DFT results

An In atom (bonded to 5 O; 3.13 Å from the defect) at interstitial H (charge +1; as a hydroxyl; nearest metals Zn at 2.5 Å, In at 2.6 Å, In at 2.7 Å, In at 3.1 Å and Ga at 3.2 Å) in non-crystalline In–Ga–Zn oxide with [In]:[Ga]:[Zn] = 5:1:6 was studied in LAK on r2SCAN geometries (remark: such values missed their lab check, which had only other elements; a learned potential made the glass), where its C_Q(¹¹⁵In) equals 144 MHz.

A C atom (bonded to 2 H, N and C; one of 4 alike) of intact adsorbed SiH2(NEt2)2 on bare (001) surface of C54-TiSi₂ (coverage = 0.64/nm2) was studied in r2SCAN on r2SCAN+rVV10 geometries (remark: the thin slab distorts; the surface is metastable, as it has a lower form; partly dissociated, with a bond stretched by over 18%), where its ground-state q_Bader(C) equals 0.32 e, its Bader charge on C in the core-hole state, including the charge of the hole equals -0.76 e, its adsorbate Bader electron gain in the core-hole state (overstates charge transfer) equals 0.56 and its range (max − min) of C 1s shifts over like atoms in the initial-state approximation equals 0.07 eV.

Within ωB97X-D3(BJ), gaseous RuF2(OH)⁻ (quintet, anion of: difluoro(hydroxo)ruthenium) (remark: a ground state's spin is unsure) is found to have a charge on the Ru atom from Hirshfeld population analysis (HPA) of 0.34 e, a least positive Hirshfeld charge at a single F center of -0.48 e, a maximum Hirshfeld atomic charge q_max(F) of -0.45 e, a Hirshfeld partial charge of the OH fragment of -0.40 e, a Hirshfeld N_α − N_β for the Ru atom of 3.43 and a minimum stockholder (Hirshfeld) spin population at an individual F atom of 0.16.

Within rev-vdW-DF2, the reaction COOH* → COH* + O* on W(110) is found to have an O-C bond length in the transition state (breaking bond) of 1.67 Å, a magnitude of the TS imaginary frequency with the slab atoms held fixed of 325 cm-1, a net adsorbate charge at the transition state from Bader analysis of -1.33 e and a ΔZPE‡ (forward) of -0.08 eV.

Within HSE06, an oxygen–silicon divacancy (Va_O–Va_Si) in low quartz (SiO₂) (net magnetization 1 μB (q = +1), 0 μB (q = 0)) (remark: one charge is never the lowest (negative U); from an extrapolated curve; such values missed their lab check) is found to have an E_rel (q = +1, from the q = 0 geometry) of 1.69 eV and a S_HR in charge state +1, from the geometry of charge state 0 of 44.

A surface Ru atom (bonded to 9 Ru, and to Ta of the adsorbate; 0.1 Å below the adsorbate-free surface's top heavy atom) beside intact adsorbed TaCl5 on bare Ru(0001) slab (coverage = 0.99/nm2) was studied in r2SCAN ΔSCF on r2SCAN+rVV10 geometries (remark: its lab check passed, but had no case like this), where its BE(Ru 3d5/2) relative to the Fermi edge with single-line experimental calibration equals 279.61 eV, its XPS chemical shift of Ru 3d5/2 from the substrate component equals -0.39 eV, its initial-state component of the Ru 3d5/2 binding energy shift with respect to the substrate line equals -0.43 eV and its final-state term of ΔE_B(Ru 3d5/2) relative to the substrate peak equals 0.04 eV.

the gas-phase ion-pair formation e⁻ + SnCl4 → SnCl3⁺ + Cl⁻ + e⁻ was studied in B2GP-PLYP-D3(BJ)//ωB97X-D3(BJ) (remark: not checked against measurements), where its thermodynamic threshold (T = 0 K) equals 8.66 eV.

Within r2SCAN with semicore states, an O atom (bonded to 3 Ga at 1.82 to 1.92 Å) in amorphous Ga₂O₃ (a-Ga₂O₃) (melt-quench model no. 1, without defects) (remark: such values missed their lab check; a learned potential made the glass) is found to have a C_Q(¹⁷O) of 5.41 MHz.

Within non-spin-polarized r2SCAN+rVV10//rev-vdW-DF2, the reaction CH2C(O)O* + O* → CHC(O)O* + OH* on Mo(321) (remark: the same calculation in rev-vdW-DF2 missed its lab check; these minima needn't be the lowest) is found to have an E_a,fwd (from the adjacent pre-TS minimum) of 1.230 eV and a transition-state energy relative to the local minimum just after it on the reaction path of 0.565 eV.

gaseous MoCl3Br2 (name: dibromotrichloromolybdenum) was studied in ωB97M-V//ωB97X-D3(BJ), where its Mo 4d character of the excess-electron orbital in the relaxed anion equals 62 %, its Br 4p character of the excess-electron orbital in the relaxed anion equals 24 %, its Cl 3p character of the excess-electron orbital in the relaxed anion equals 12 % and its r_rms (added-electron orbital, anion at its optimized geometry) equals 1.8 Å.

a shorted metal-insulator-metal capacitor with RuAl(110) electrodes and a wurtzite GaN(0001) dielectric (8 cation layers thick, CsCl-type RuAl strained to match the film, abrupt interfaces, single domain) was studied in HSE06 band edges on the r2SCAN+rVV10 line-up (remark: this method missed its lab check; the electrode is strained by up to 7.6%; in GaN, electron barriers came out too high and hole barriers too low), where its conduction-band offset from the electrode Fermi level (P away from the interface) equals 1.26 eV, its Schottky barrier for electrons Φ_Bn (P toward the contact) equals 1.66 eV, its hole barrier Φ_h at the interface with negative bound polarization charge equals 2.00 eV and its hole barrier Φ_h at the interface with positive bound polarization charge equals 1.59 eV.

Within RPBE//rev-vdW-DF2, the CHCF adsorbate on Ir(111) (remark: the same calculation in rev-vdW-DF2 missed its lab check) is found to have a chemisorption or physisorption energy (negative if bound) of -2.94 eV and a formation energy taking CH₄(g), HF(g) and H₂(g) as reference states of 3.10 eV.

A surface N atom (bonded to 2 H and Si; accepting an H bond from N; level with the surface's top heavy atom; one of 9 alike) of β-Si₃N₄(0001) termination carrying 6.0 NH₂ + 6.0 NH per nm² was studied in HSE06 ΔSCF on r2SCAN+rVV10 geometries (remark: its lab check passed, but had no case like this), where its N 1s photoelectron peak position on a vacuum-referenced binding-energy scale calibrated with one experimental line equals 402.16 eV and its XPS chemical shift of N 1s from the substrate component equals 1.73 eV.

Within PBEsol, SrHfO₃ (perovskite) ((001)-oriented film under -3% biaxial strain, space group I4/mcm) (remark: not checked against measurements; its symmetry isn't settled) is found to have a strain energy E_strain relative to the zero-stress cell of 115.5 meV per formula unit and a mean in-plane stress σ_∥ (tension positive) of -7.8 GPa.

Randomly placed interstitial N atoms in MoSi2 (space group I4/mmm) (5.8 per 100 lattice sites, atoms at rest, averaged over directions) was studied in LDA + Kubo-Greenwood on PBEsol geometries (remark: not checked against measurements; the extrapolation to zero broadening is over 20% unsure; the cells have too few levels near the Fermi level for a sure extrapolation; the true value may be far higher, owing to localization; the host has few or slow carriers, so it may be off severalfold), where its ρ_0 equals 428 μΩ·cm and its residual electrical resistivity normalized by defect concentration equals 74 μΩ cm per % of sites.

Within harmonic transition-state theory on optB88-vdW//rev-vdW-DF2, H atom transfer from adsorbed SiHBr to the Si-terminated Mo₃Si(110) surface, leaving SiBr* (remark: the same calculation in rev-vdW-DF2 missed its lab check on barriers) is found to have a log₁₀ of the forward rate constant k_f (s⁻¹) at 200 °C of 10.4, a log₁₀ of the forward rate constant k_f (s⁻¹) at 300 °C of 10.9 and a log₁₀ of the forward rate constant k_f (s⁻¹) at 400 °C of 11.3.